Calculations on the (11$\bar{2}$0) surface plane of Sr$_2$CuSi [No. 160] (8.3 Å thick film) with DFT-PBEsol yield a workfunction of 2.86 eV.

With DFT-r2SCAN, we obtain for the (10-10) surface of Hf2GaN [P63/mmc] (13.8 Å film) a workfunction of 4.01 eV.

With DFT-r2SCAN, we obtain for a thin film exposing the (100) face of LaBi$_3$ (approximately 9 Å in thickness, {110}-oriented with respect to the parent tetragonal axes) a workfunction of 3.67 eV.

With BEEF-vdW, we obtain for the (111) surface of Ni6Zn2N [Fm-3m] (16.6 Å film) a workfunction of 5.36 eV.

Calculations on the point defect Sb$_{\mathrm{S}}$ (site 1 of 2) in a sheet of Zr$_3$S$_5$Te (1 of 20 replaced) with WC yield a workfunction of 5.75 eV.

Calculations on the (010) surface plane of PdTeSe [No. 11] (7.8 Å thick film) with DFT-r2SCAN yield a workfunction of 4.75 eV.

Calculations on the (100) surface of Pd5Ag7 [C2/m] (6.4 Å film) with DFT-r2SCAN yield a workfunction of 4.75 eV.

With HISS, we obtain for the (010) surface plane of CoPS [No. 31] (13.1 Å thick film) (remark: doubtful) a workfunction of 5.43 eV.

With DFT-r2SCAN, we obtain for the (001) surface plane of YAu$_3$ [No. 59] (15.3 Å thick film) a workfunction of 3.84 eV.

With DFT-r2SCAN, we obtain for the (11$\bar{2}$0) surface plane of Co$_3$Cu$_5$ [No. 166] (4.9 Å thick film) a workfunction of 4.40 eV.

Calculations on the (001) surface plane of Mo$_2$Pd$_3$ [No. 139] (9.9 Å thick film) with DFT-PBEsol yield a workfunction of 4.36 eV.

With DFT-r2SCAN, we obtain for a thin film exposing the (10$\bar{1}$0) face of Pd$_6$Sn$_2$Si (with a thickness of about 12 Å, orientation given in the ordered crystal's own axes) a workfunction of 4.63 eV.

With optB88-vdW, we obtain for the (001) surface plane of LaIrZn [No. 62] (12.3 Å thick film) a workfunction of 2.82 eV.

Calculations on the (0001) surface of Pt6Zn8Al [R-3] (10.3 Å film) with optPBE-vdW yield a workfunction of 4.50 eV.

With SCAN+rVV10, we obtain for the (001) surface plane of Sr$_5$Ga$_2$ [No. 15] (12.1 Å thick film) a workfunction of 2.86 eV.

Calculations on the (101) surface of Hf5AlPb2 [I4/mcm] (9.8 Å film) with DFT-r2SCAN yield a workfunction of 3.75 eV.

Calculations on the (100) surface of LaAg2Zn2 [I4/mmm] (4.3 Å film) with DFT-r2SCAN yield a workfunction of 3.73 eV.

Calculations on a thin film exposing the (100) face of ScAlGe (about 8 Å thick, orientation given in the ordered crystal's axes, with thallium in place of the outermost aluminum) with DFT-r2SCAN yield a workfunction of 3.11 eV.

With DFT-PBEsol, we obtain for the (010) surface plane of SrAgAl$_2$Si [No. 44] (6.6 Å thick film) a workfunction of 3.73 eV.

Calculations on the (100) surface plane of AgAl [No. 123] (7.1 Å thick film) with r2SCAN+SOC yield a workfunction of 3.85 eV.

Calculations on the (100) surface of LaIr2GeP [P4/nmm] (8.3 Å film) with r2SCAN+SOC yield a workfunction of 3.91 eV.

Calculations on a 2D slab of Ge$_2$Sb$_4$STe$_7$ [No. 6] (2 ML) with r2SCAN+rVV10 (remark: doubtful) yield a workfunction of 5.64 eV.

With DFT-PBEsol, we obtain for the (110) surface plane of Ba$_5$Ga$_2$Bi$_5$ [No. 12] (9.0 Å thick film) a workfunction of 2.88 eV.

With DFT-r2SCAN, we obtain for the (11$\bar{2}$0) surface plane of TiTaCN [No. 160] (9.2 Å thick film) a workfunction of 3.54 eV.